Calculated properties

Formula, Symmetry, System, Method, Remark, Result
α-quartz SiO2(0001) hydroxylated with 9.7 geminal silanols per square nanometre, -, "reaction O-H* + AlMe3 → O-AlMe2* + CH4 (first ligand exchange), 1.44 nm² surface cell", ωB97M-V//r2SCAN+rVV10 with a CCSD(T) cluster correction, not checked against measurements, "adsorption energy before reaction (negative if bound) -1.00 eV; E_rxn (separated products vs. separated reactants) -1.99 eV; ΔE_rxn from the separated reactants to the adsorbed products, prior to desorption -2.19 eV; desorption energy of the gaseous product 0.19 eV"
antipolar orthorhombic Pbca ZrO2 with cation fractions of 3.12% barium and 3.12% molybdenum, -, "fully relaxed Zr30BaMoO64 supercell, one special quasi-random structure", DFT (LDA), not checked against measurements, energy relative to the polar orthorhombic Pca2_1 phase -18.8 meV per formula unit
hawleyite (CdS), -, gadolinium atom occupying a cadmium lattice site (Gd_{Cd}), DFT-HSE06, a further charge may be stable; this method missed its lab check, maximum stable charge state 1 e; q_min (lowest stable charge state) 0.00 e
monoclinic HfO2, -, "complex formed by a tungsten atom occupying a hafnium lattice site and a zirconium atom occupying a hafnium lattice site (W_{Hf}–Zr_{Hf}), charge 0, spin 1, about C1 symmetry, nucleus: Hf with 7 O at 2.04 to 2.24 Å, 3.4 Å from the atom with the most spin", PBEsol on HSE06 geometries, -, Voronoi spin population of the atom 0.008 electrons
adsorbate-free W(110), -, "surface W atom (bonded to 10 W, and to Cl of the adsorbate; level with the adsorbate-free surface's top heavy atom; one of 2 alike) beside intact adsorbed ZrCl4, surface coverage 0.88 nm⁻²", r2SCAN ΔSCF on r2SCAN+rVV10 geometries, "its lab check passed, but had no case like this; partly dissociated, with a bond stretched by over 18%", "W 4f7/2 binding energy (referenced to the Fermi level, calibrated to one measured line) 31.20 eV; W 4f7/2 relative binding energy (substrate line set to zero) -0.19 eV; W 4f7/2 BE shift from the substrate line (initial-state part only) -0.04 eV; final-state relaxation term in BE(W 4f7/2) − BE(substrate W 4f7/2) -0.15 eV"
"AlN (10-10) slab with every top Al bonded to one NH2 and every top N to one H, plus 8.6 adsorbed HF per nm²", -, "removal of one surface atom as AlF3(g), 0.93 nm² surface cell", RPBE//r2SCAN+rVV10, "not checked against measurements; a rebuilt layer, which a real surface needn't reach; an upper bound", "energy required for removal at the least strongly held site found, any ligands being taken from the surface 2.85 eV"
cubic SrTiO3 (Pm-3m) with Sn on 6.25% of the Ti sites (1.0×10²¹ cm⁻³), -, "periodic array of neutral dopants, at the undoped r2SCAN lattice, no spin-orbit coupling", LAK on r2SCAN geometries, not checked against measurements; forms that distort the whole host were lower, "CB group velocity divided by that of the pristine host, corrected for supercell folding and taken at the level one electron per impurity atom would reach 1; conduction-band spectral weight after unfolding, at the energy one electron per impurity atom would reach 71 %; relative Sn weight in conduction-band states at the one-electron-per-dopant filling level 0.0 %; CB weight on replaced host atom (undoped, at E_F for n = N_dopant) 6.0 %"
"TiCl4* + SiI3* → TiCl3* + SiClI3* on the Si/Ti-terminated C54-TiSi2(131) surface, Miller indices referred to axes a < b < c", -, -, harmonic transition-state theory on optB88-vdW//rev-vdW-DF2, "the same calculation in rev-vdW-DF2 missed its lab check on barriers; the saddle has no imaginary mode on a rigid slab; close to its periodic image, so may depend on the cell's size; a much lower path may exist; a reactant or product has no intact minimum; further bonds break past the saddle", "log₁₀(k_1/s⁻¹), forward step, per site with θ = 1 for each adsorbed reactant, T = 200 °C -2.5; log₁₀(k_1/s⁻¹), forward step, per site with θ = 1 for each adsorbed reactant, T = 300 °C 0.2; log₁₀(k_1/s⁻¹), forward step, per site with θ = 1 for each adsorbed reactant, T = 400 °C 2.1"
decomposition of surface-bound HCOOH to surface-bound COOH and H on Rh(111) with 3.0 coadsorbed PF3 per nm², -, surface cell area 1.01 nm², RPBE//rev-vdW-DF2, the clean surface's value is doubtful, "change in transition-state energy from the clean surface, with both energies relative to the gas 0.02 eV"
amorphous In-Ga-Zn-O (In:Ga:Zn = 1:1:2), -, "O atom (bonded to 1 In, 1 Ga and 1 Zn; 3.57 Å from the defect) at interstitial H (charge +1; as a hydroxyl; nearest metals In at 2.7 Å, In at 2.8 Å, Zn at 2.9 Å, Zn at 2.9 Å and Ga at 3.1 Å)", DFT-r2SCAN, such values missed their lab check; a learned potential made the glass, electric quadrupole coupling constant C_Q of the O-17 nucleus 3.81 MHz; EFG tensor asymmetry 0.76
"O-precovered Ru(0001) (0.25 ML, hcp sites, 2×2)", -, "surface Ru atom (bonded to 9 Ru, and to Br of the adsorbate; 1.2 Å below the adsorbate-free surface's top heavy atom; one of 3 alike) beside intact adsorbed SiBr4, surface coverage 0.99 nm⁻²", PBEsol ΔSCF on r2SCAN+rVV10 geometries, "its lab check passed, but had no case like this; at best metastable, as a reacted form is lower", "Ru 3d5/2 binding energy (referenced to the Fermi level, calibrated to one measured line) 279.66 eV; Ru 3d5/2 relative binding energy (substrate line set to zero) -0.33 eV"
Zn2SnO4 (P4122) doped to 3.1×10²¹ cm⁻³ with Ti on the Zn sublattice (12.5% of sites), -, "charge-neutral periodic doping, site bonded to 6 oxygen atoms, cell fixed to the undoped r2SCAN lattice, no spin-orbit interaction", DFT-r2SCAN, the same calculation in HSE06 missed its lab check, "optical effective mass for E ∥ c (pure host, rigid bands, equal electron count) 0.580 m_0; optical mass tensor component normal to c for undoped host bands rigidly filled to the same electron density 0.596 m_0"
amorphous In-Zn oxide (In:Zn = 5:1), -, "O atom (neighbours In at 2.14 Å (which has 5 O), In at 2.15 Å (3 O), Zn at 2.19 Å (5 O), In at 2.34 Å (6 O); 3.02 Å from the defect) at an O vacancy holding one H (charge 0; as H on metal; the missing O was bonded to 4 In; nearest metals In at 1.8 Å, In at 2.4 Å, In at 2.7 Å, In at 2.7 Å and Zn at 3.4 Å)", HSE06 on r2SCAN geometries, not checked against measurements; a learned potential made the glass; it may ionize in a larger cell; this form is never the stable one in HSE06, Fermi contact coupling A_iso of ¹⁷O -35.3 MHz; smallest-magnitude principal value of the ¹⁷O hyperfine tensor -26.7 MHz; intermediate-magnitude principal value of the ¹⁷O hyperfine tensor -27.0 MHz; largest-magnitude principal component of the oxygen-17 hyperfine interaction -52.3 MHz
a shorted capacitor of tetragonal (P4mm) BaTiO3 (001) between Pt(001) electrodes, -, "25 cation planes thick, ending in BaO, fcc Pt strained to fit the film, abrupt single-domain model, planes counted from the interface that the polarization points away from", r2SCAN+rVV10, not checked against measurements, layer-resolved density of states at E_F for cation layer 1 0.013 per eV per cation; layer-resolved density of states at E_F for cation layer 2 0.025 per eV per cation; layer-resolved density of states at E_F for cation layer 3 0.00031 per eV per cation; layer-resolved density of states at E_F for cation layer 4 0.0017 per eV per cation; layer-resolved density of states at E_F for cation layer 5 1.2e-05 per eV per cation; layer-resolved density of states at E_F for cation layer 6 0.00013 per eV per cation
gaseous OsO3F, -, name: fluorotrioxoosmium, G0W0@ωB97X-D3(BJ)//ωB97X-D3(BJ), not checked against measurements, "ionisation energy of occupied level 7, counted from the highest, degenerate levels grouped 14.7 eV; ionisation energy of occupied level 8, counted from the highest, degenerate levels grouped 15.2 eV; ionisation energy of occupied level 9, counted from the highest, degenerate levels grouped 15.6 eV; ionisation energy of occupied level 10, counted from the highest, degenerate levels grouped 16.9 eV; ionisation energy of occupied level 11, counted from the highest, degenerate levels grouped 17.2 eV; ionisation energy of occupied level 12, counted from the highest, degenerate levels grouped 17.3 eV"
amorphous InGaZnO4 (cooled at 3 K/ps), -, "O atom (neighbours Ga at 1.86 Å (which has 4 O), In at 2.08 Å (5 O), In at 2.17 Å (6 O)), defect-free, quenched sample 8, 1 eV broadening, energy scale calibrated to ZnO's measured peak", r2SCAN with half a core hole, not checked against measurements; a learned potential made the glass, "O K-edge σ_abs at peak 1 of 2 0.96 Mb; O K-edge XANES peak height (absolute cross section, 2nd of 2 peaks) 1.32 Mb"
gaseous Cd(C17H29)2 (C17H29 has SMILES CC(C)(C)c1cc(C(C)(C)C)[c-](C(C)(C)C)c1), -, "from the crystal with space group P21/c, 2 formula units per primitive cell", rev-vdW-DF2, -, total dipole moment 0.33 D; mean r(Cd–C) 2.220 Å
cubic Y2O3, No. 206, "complex formed by hydrogen at an interstitial site and hydrogen at an interstitial site (H_{i}–H_{i}), charge +1, spin 1/2, about C1 symmetry, nucleus: Y with 6 O at 2.28 to 2.30 Å and 1 H at 2.44 Å, 2.44 Å from the atom with the most spin", DFT-HSE06, this charge is never the stable one; the isotropic part lacks core polarization, ⁸⁹Y hyperfine A-tensor eigenvalue of smallest magnitude 8.36 MHz; yttrium-89 principal hyperfine coupling of intermediate magnitude 9.17 MHz; yttrium-89 principal hyperfine coupling of greatest magnitude 9.21 MHz
HfO2 (Pca2₁) doped with Ti at 6.25% of the cation sublattice, -, "ε_xx = ε_yy = 0% referred to the polar phase's (001) plane, this phase's own lowest-energy orientation, one SQS realization, Hf30Ti2O64", HSE06 on r2SCAN+rVV10 geometries, not checked against measurements, energy relative to the polar o-phase (Pca2_1) film 0.0 meV per formula unit
amorphous In-Ga-Zn-O (In:Ga:Zn = 2:1:1), -, "O atom (neighbours Ga at 1.82 Å (which has 4 O), In at 2.25 Å (6 O), In at 2.31 Å (6 O), In at 2.39 Å (6 O); 2.19 Å from the defect) at an O vacancy (charge +2; the missing O was bonded to 2 In and 1 Ga; nearest metals In at 2.0 Å, In at 2.3 Å, Ga at 2.5 Å, In at 3.1 Å and In at 3.4 Å)", LAK with a full core hole on r2SCAN geometries, such values missed their lab check; a learned potential made the glass; includes a lasting rearrangement of the glass, O K-edge absorption onset shift relative to the same atom without the defect -0.02 eV; E_centroid(with defect) − E_centroid(without defect) for the same atom's O K-edge absorption -0.49 eV
cubic Si, No. 227, "H interstitial at the 90° Shockley partial dislocation, Burgers vector 1/6⟨112⟩, line along ⟨110⟩, glide plane (111), core structure: glide set, with the single-period reconstruction, one defect per 15.4 Å of line", HSE06 on r2SCAN geometries, "the same calculation in r2SCAN missed its lab check; the clean core has a lower form, which was corrected for", "binding energy to the dislocation (positive = attractive) for a mid-gap Fermi level, charge state 0 at the core and +1 in the bulk 0.62 eV; defect–dislocation interaction energy at defect charge q = +1, with attraction counted as positive 0.43 eV; defect–dislocation interaction energy at defect charge q = -1, with attraction counted as positive 0.90 eV"
diamond-cubic Ge, -, "antimony-vacancy complex (Sb_{Ge}–V_{Ge}), minimum-energy configuration at every charge state", DD-r2SCAN, the spin is unsure, (−1/−2) CTL above the VBM 0.39 eV; pressure coefficient of the (-1/-2) transition level relative to the valence band maximum -2 meV/GPa; rate of change with pressure of E_C − E_T for the (-1/-2) level 50 meV/GPa
the reaction MoI4* → MoI3* + I* on Mo(110) precovered with 23.2 B per nm², -, 1.12 nm² cell, RPBE//rev-vdW-DF2, the saddle is mainly another motion than the bond's breaking, activation energy from the adsorbed reactant 0.07 eV; transition-state energy relative to the gas-phase reactant -1.97 eV
"ZnEt2 adsorbed on GaN(0001), with three F for every four top Ga atoms", -, "undissociated, 0.95 molecules/nm²", RPBE-D3//r2SCAN+rVV10, "not checked against measurements; the slab has an unscreened polarization field; at best metastable, as a reacted form is lower in r2SCAN+rVV10; a bond of the surface opens", E_ads (negative for stable adsorption) -1.79 eV